First-principles data

Task: estimate the r2SCAN+U result for WO(PO4) [No. 15].
Answer: average spin moment per W atom including induced moments 1 μB

Task: estimate the r2SCAN+U result for NiAu2F8 [No. 14].
Answer: average spin moment per Ni atom including induced moments 2 μB

Q: What does r2SCAN give for Ni2RhZn [No. 65]?
A: The average spin moment per Ni atom including induced moments is 0.48 μB.

Task: estimate the r2SCAN result for Fe2MoSi [P4/mmm].
Answer: average spin moment per Fe atom including induced moments 2.11 μB

Task: estimate the r2SCAN result for MnTa2S6 [No. 12] (remark: With all its spins parallel, the crystal lies 29 meV per spin above this order in r2SCAN+rVV10, which is far less than in the model. So its spins don't follow the model, and none of these values can be relied on).
Answer: average spin moment per Mn atom including induced moments 3.23 μB

Task: estimate the r2SCAN+U result for HfMoO4 [I41/amd].
Answer: average spin moment per Mo atom including induced moments 2 μB

Q: What does r2SCAN+U give for MgCrV(PO4)2F2 [No. 2]?
A: The average spin moment per Cr atom including induced moments is 3 μB and the average spin moment per V atom including induced moments is 2 μB.

Task: estimate the r2SCAN+U result for NbVO4 [No. 12].
Answer: average spin moment per V atom including induced moments 2 μB

Q: What does r2SCAN+U+rVV10 give for KNaCo2Cl6 [C2/c]?
A: The average spin moment per Co atom including induced moments is 3 μB.

Task: estimate the r2SCAN result for FeGa2Se4 [No. 111].
Answer: average spin moment per Fe atom including induced moments 4 μB

Q: What does r2SCAN give for FeSe2F2 [Cmmm]?
A: The average spin moment per Fe atom including induced moments is 4.11 μB.

Q: What does r2SCAN+U+rVV10 give for Ti3SeBr7 [No. 143]?
A: The average spin moment per Ti atom including induced moments is 1 μB.

Q: What does r2SCAN give for CsRhTeO6 [No. 149]?
A: The average spin moment per Rh atom including induced moments is 2 μB.

Task: estimate the r2SCAN result for Rb2GdGaSi4O12 [No. 15].
Answer: average spin moment per Gd atom including induced moments 7 μB

Q: What does r2SCAN give for CaRu(PO4)2 [No. 12]?
A: The average spin moment per Ru atom including induced moments is 2 μB.

Task: estimate the r2SCAN+U+rVV10 result for Fr2MnCl4 [No. 139].
Answer: average spin moment per Mn atom including induced moments 5 μB

Q: What does r2SCAN give for Fr3KCd2F9 [No. 164]?
A: The average spin moment per Cd atom including induced moments is 0.17 μB.

Task: estimate the r2SCAN+U result for cubic double perovskite Sr2MnWO6 [No. 225].
Answer: average spin moment per Mn atom including induced moments 5 μB

Q: What does r2SCAN+U give for ZnNiSnF6 [P312]?
A: The average spin moment per Ni atom including induced moments is 2 μB.

Q: What does r2SCAN give for Ag2Ru2O7 [No. 12]?
A: The average spin moment per Ru atom including induced moments is 1.08 μB.

Task: estimate the r2SCAN result for Hf2Co3Zn [No. 166].
Answer: average spin moment per Co atom including induced moments 1.1 μB

Task: estimate the r2SCAN+U result for LaCrSbO6 [Cc].
Answer: average spin moment per Cr atom including induced moments 2 μB

Q: What does r2SCAN give for CaFeAl4 [Pmma]?
A: The average spin moment per Fe atom including induced moments is 1.35 μB.

Q: What does r2SCAN give for Ti3V [No. 225]?
A: The average spin moment per V atom including induced moments is 3.06 μB.

Task: estimate the r2SCAN result for MgCoZn2 [No. 139].
Answer: average spin moment per Co atom including induced moments 1.13 μB

Q: What does r2SCAN+U give for K2CeMnO4 [No. 10]?
A: The average spin moment per Mn atom including induced moments is 5 μB.

Task: estimate the r2SCAN+rVV10 result for LiOsCl6 [C2/m].
Answer: average spin moment per Os atom including induced moments 3 μB

Q: What does r2SCAN give for LaZn3Ti4O12 [No. 204]?
A: The average spin moment per Ti atom including induced moments is 0.20 μB.

Q: What does r2SCAN+U give for NiSc2GeO6 [No. 146]?
A: The average spin moment per Ni atom including induced moments is 2 μB.

Q: What does r2SCAN+U give for CaVF5 [No. 14]?
A: The average spin moment per V atom including induced moments is 2 μB.

Task: estimate the r2SCAN result for CaIr(BO3)2 [R-3].
Answer: average spin moment per Ir atom including induced moments 1 μB

Q: What does r2SCAN+U give for TlCrF4 [No. 15]?
A: The average spin moment per Cr atom including induced moments is 3 μB.